InGaZnO4 (amorphous, quench rate = 270 K/ps), O atom (bonded to 2 Ga and 1 Zn; 2.82 Å from the defect) at interstitial H (charge -1; as H on metal; nearest metals Ga at 1.7 Å, In at 2.0 Å, In at 2.7 Å, Ga at 3.1 Å and Ga at 3.1 Å) by LAK on r2SCAN geometries (remark: such values missed their lab check; a learned potential made the glass; usually not the lowest form at this charge; the sign means little, as η is near 1) → ¹⁷O NMR quadrupolar coupling parameter C_Q -3.99 MHz